Calculated properties

Calculations on the breaking of the Si-Ge bond in a cluster model of SiGe, Si(OH)₃-GeH₃, on reaction with HF₂⁻ in the aqueous phase (explicit solvation by 3 further H2O, 1 mol dm⁻³ etchant, by an associative mechanism) with ωB97M-V/SMD//B3LYP-D4 (remark: this method missed its lab check) yield a Gibbs energy of the second intermediate relative to the separated reactants (with the bond broken and a new group on the center, 25 °C) of 8.5 kJ/mol.
With ωB97M-V/C-PCM//B3LYP-D4, we obtain for Si(OH)₂F–OSiH₃ + H2O (aqueous Si–O cleavage, SiO₂ cluster model) (1 extra explicit H2O, pure water with no added etchant, stepwise via adduct) (remark: this method missed its lab check; a structure keeps a stray imaginary mode) a Gibbs energy of the second intermediate relative to the separated reactants (adduct, 25 °C) of 54.3 kJ/mol.